Calculated properties

* Cu (Fm-3m), adsorbed atomic B on the (111) surface, unreconstructed, with the A step (close-packed, with a square microfacet), on the vicinal (557) surface with terraces 12.4 Å wide, one B per 7.6 Å of step: r²SCAN+rVV10 on rescaled PBEsol geometries (remark: this method missed its lab check) binding energy to the step (from its best terrace site to its best step site, positive if it gathers at steps) 1.13 eV, change in the step energy per length (on moving the B from the terrace to the step) -149 meV/Å, log10 of the ratio of its best step site's occupancy to its best terrace site's (dilute Boltzmann estimate at 25 °C) 19.1, log10 of the ratio of its best step site's occupancy to its best terrace site's (dilute Boltzmann estimate at 200 °C) 12.0, log10 of the ratio of its best step site's occupancy to its best terrace site's (dilute Boltzmann estimate at 400 °C) 8.5